According to RPBE, SnSi(100) (space group #119) (10.7-Å-thick slab) has an electronic density of states near the Fermi level (within about 0.2 eV) of 0.442 states/eV per atom. At the r2SCAN level, a neutral Hf vacancy in HfZrTiN3 (space group P3m1) (24-atom cell) shows an electronic density of states near the Fermi level (within about 0.4 eV) of 0.305 states/eV per atom. According to PBEsol, Ti4Al2CN(10-10) (space group #164) (5.2-Å-thick slab) has an electronic density of states near the Fermi level (within about 0.2 eV) of 0.807 states/eV per atom. According to PBEsol, N substituting for O (next to 1 W) in WMoO6 (space group P4/nmm) (1 in 24) has a substitution energy E_sub of 4.9 eV. At the PBE level, WVO4(010) (space group #65) (6.7-Å-thick slab) (remark: doubtful: it includes the strain energy of another functional's geometry) shows a surface energy per unit area of 0.7 J m-2. At the PBEsol level, SnPbS2(110) (space group #123) (11.7-Å-thick slab) shows a calculated band-gap energy of 0.9 eV. In the lab, bulk SnPbS2 (Pnma) shows an optical gap of 1.05 eV. At the r2SCAN level, a (001) film of SrS (about 9 Å thick, with Pb for the outermost Sr) shows a CBM depth below vacuum of 3.2 eV. At the MACE-MPA-0 (machine-learned potential) level, ZrTi4N5(001) (space group #71) (7.6-Å-thick slab) shows a surface energy per unit area of 2.4 J m-2. According to AM05, As at the S position (As_S) (next to 1 Cu) in SrCuOS (space group #6) (1 of 8 replaced) has an electronic density of states near the Fermi level (within about 0.4 eV) of 0.252 states/eV per atom. At the LDA level, GaAl2PAs2(100) (space group #44) (8.0-Å-thick slab) shows a CBM depth below vacuum of 4.3 eV. According to PBEsol, In3GaP2As2 (space group #25) has an a-axis length of 4.142 angstrom, a unit-cell edge length b of 4.156 angstrom and a length of lattice vector c of 11.78 angstrom. According to SevenNet-l3i5 (machine-learned potential), ScAlO3(11-20) (space group #161) (5.1-Å-thick slab) has a surface energy per unit area of 1.3 J m-2. According to PET-OMat-S (machine-learned potential), Pb5Se4Te (space group #12) has a mean atomic volume of 31 Å³ per atom. According to PBEsol, RuCoGeSi(001) (space group #4) (9.4-Å-thick slab) has a surface energy per unit area of 2.1 J m-2. According to PBEsol, Cu2Ag4GaSn (space group Amm2) has a formation energy per atom of 0.0 eV atom⁻¹. At the revPBE level, Li2AgP (space group #194) shows an electronic density of states near the Fermi level (within about 0.2 eV) of 0.074 states/eV per atom. According to PBEsol, CsCl-type TiZn(110) (4.4-Å-thick slab) has a surface energy per unit area of 2.0 J m-2. At the PBE level, CuO(101) (space group #131) (7.7-Å-thick slab) shows a mean NN distance of 1.880 angstrom, a distance between the top and bottom atomic planes of the slab of 6.196 angstrom and a shortest nearest-neighbor distance of 1.843 angstrom. According to PBE, a (001) surface slab of Hf2Au (with a thickness of about 12 Å) has an electronic density of states near the Fermi level (within about 0.2 eV) of 1.378 states/eV per atom. At the r2SCAN level, a neutral missing N atom (v_N) (site 3 of 4) in In3AlN4 (space group #156) (32-atom host supercell) shows an avg. 1NN radial relaxation around the defect (+ outward, − inward) of -0.077 angstrom and a maximum host-atom displacement of 0.103 angstrom. At the RPBE level, BaCa2As2 (space group #36) shows a harmonic average of the effective mass of holes over crystal directions of 0.402 m_0. According to LDA, a two-dimensional crystal of TaMoSe2S2 has an electronic density of states near the Fermi level (within about 0.4 eV) of 0.550 states/eV per atom and an E_mix (reference: TaMoSe4 and TaMoS4 sheets of the same type) of -4.531 meV per atom. According to LDA, MgZnF4(100) (space group #65) (12.9-Å-thick slab) has a CBM depth below vacuum of 4.8 eV. At the HSE06 level, ZrSiC2(11-20) (space group #160) (9.9-Å-thick slab) shows a CBM depth below vacuum of 2.5 eV.